Computed values

scandium trialuminide (Pm-3m), L12, pulled along [210], free to relax laterally and in shear by PBEsol -> true tensile stress (at 15% tensile strain) 11.2 GPa, true tensile stress (at 17.5% tensile strain) 11.4 GPa, true tensile stress (at 18.8% tensile strain) 11.2 GPa, true tensile stress (at 20% tensile strain) 8.04 GPa
amorphous In-Zn oxide (In:Zn = 2:1), H atom (neighbours Zn at 1.62 Å (which has 3 O), Zn at 1.72 Å (3 O); nearest O at 2.60 and 2.77 Å) at an O vacancy holding one H (charge +1; as H on metal; the missing O was bonded to 2 In and 2 Zn; nearest metals Zn at 1.8 Å, Zn at 2.0 Å, In at 2.1 Å, In at 3.0 Å and In at 3.7 Å) by r2SCAN (remark: such values missed their lab check, which had only other elements; a learned potential made the glass; includes a lasting rearrangement of the glass) -> quadrupole coupling C_Q of ²H 0.054 MHz, field-gradient asymmetry η 0.58
solid Co(C15H23Si2)(cod) (C15H23Si2 has SMILES C[Si](C)(C)c1cc([Si](C)(C)C)[c-]2ccccc12), crystalline molecular solid, P21/c symmetry, primitive-cell Z = 4 by rev-vdW-DF2 -> density 1.304 g/cm³, lattice constant along the unique axis 13.464 Å
wurtzite gallium nitride (P63mc), S_{N}-Li_{Ga}, charge +1, spin 1, about Cs symmetry, nucleus: N with 3 Ga at 1.94 to 1.98 Å and 1 Li at 2.12 Å, with the most spin, mean of 2 alike by PBEsol on HSE06 geometries -> isotropic ¹⁴N hyperfine coupling a 6.95 MHz, axial ¹⁴N hyperfine coupling b (A∥ = a + 2b) 10.9 MHz, quadrupole coupling eQVzz/h of ¹⁴N 1.55 MHz, net spin on the atom (in its Voronoi cell) 0.488 electrons
CuAu-I ordered In0.5Ga0.5As (P-4m2), Ru_{Ga} center, overall spin moment 0 μB when the defect charge is +1, 1 μB when it is 0 by DD-r2SCAN (remark: such values missed their lab check) -> vertical photoionization energy (electron release from charge 0) 0.34 eV, vertical emission energy if radiative (hole capture at charge 0) 0.31 eV
rock salt magnesium oxide, diffusion of magnesium-site beryllium via magnesium vacancies, path: the lowest for long-range travel, charge -2 by r2SCAN (remark: a rival form or path lies close; not checked against measurements) -> migration barrier at a hydrostatic volume change of -1.5% 2.040 eV, migration barrier at a hydrostatic volume change of +1.5% 1.901 eV, migration barrier at -2% biaxial strain in the (001) plane in the most favourable orientation 2.038 eV, migration barrier at +2% biaxial strain in the (001) plane in the most favourable orientation 1.800 eV, migration barrier at -1% strain under uniaxial stress along [110] in the most favourable orientation 1.956 eV, migration barrier at +1% strain under uniaxial stress along [110] in the most favourable orientation 1.856 eV
fluorinated rutile SnO2(110), with 4.7 terminal F and 4.7 bridging F per nm², etch step *SnF2 + HCl(g) → *SnF2-Cl + H (on 1 O) (HCl splitting its H-Cl bond), at a site with one Sn that starts bonded to O at 2.02, O at 2.02, O at 2.03, O at 2.03, F at 2.08 and F at 2.08 Å, 1.29 nm² cell by r2SCAN+rVV10 (remark: not checked against measurements; may be too low, as electrons may enter the slab's coarsely sampled conduction band; sensitive to the slab's thickness) -> adsorption energy before reaction (negative if bound) -0.34 eV
the first transition state in the aqueous cleavage of the Ga-N bond of Ga(OH)2(H2O)-NHGa(OH)2(H2O) (a cluster model of GaN) by HF2⁻ with NH4⁺, 3 further explicit waters, etchant at 1 mol/L, its parts already together, a path on which the metal first binds the new group; at this point: Ga-F forms by B3LYP-D4/C-PCM -> magnitude of the imaginary frequency 66 cm-1
non-crystalline In–Ga–Zn oxide with [In]:[Ga]:[Zn] = 3:1:1, O atom (neighbours Ga at 1.84 Å (which has 4 O), Ga at 1.86 Å (4 O), In at 2.13 Å (5 O); 2.41 Å from the defect) at an O vacancy (charge +2; the missing O was bonded to 2 In and 1 Ga; nearest metals Ga at 2.1 Å, In at 2.2 Å, In at 2.3 Å, In at 3.1 Å and Zn at 3.4 Å) by LAK ΔSCF on r2SCAN geometries (remark: not checked against measurements; a learned potential made the glass; without the cell's charged background, about 0.2 eV higher per unit of positive charge) -> core-level O 1s binding-energy shift (relative to its element's mean in the defect-free film) 0.63 eV
gas-phase protolysis NbH3Cp2 + HI → NbH2Cp2I + H2 by transition-state theory with Eckart tunneling on ωB97M-V//ωB97X-D3(BJ) (remark: this method missed its lab check on rates) -> log10 of the reaction probability per collision (100 °C, high-pressure limit) -9.1, log10 of the reaction probability per collision (200 °C, high-pressure limit) -7.8, log10 of the reaction probability per collision (300 °C, high-pressure limit) -6.9, log10 of the reaction probability per collision (400 °C, high-pressure limit) -6.3
corundum (alumina), Zn_{Al}-C_{Al}, defect charge +3, electron spin 3/2, point symmetry ~C3 by r2SCAN on HSE06 geometries (remark: a state with opposed spins is lower; the ground state is unsure) -> net spin on all the Al atoms -0.04 electrons, net spin on all the C atoms 0.00 electrons, net spin on all the O atoms 3.04 electrons, net spin on all the Zn atoms 0.00 electrons
SiO2/Si(001) stack (structure 3), Si atom (bonded to 1 H at 1.49 Å and 3 Si at 2.32 to 2.33 Å; bonded to the added H; 2.0 Å into the Si from the interface) at a Si vacancy with added H (charge -1; 3.0 Å into the Si from the interface) in a stack by HSE06 (remark: one small model of the interface; atoms move off their sites) -> intrinsic-atomic-orbital (IAO) charge of Si (ground state) -0.02 e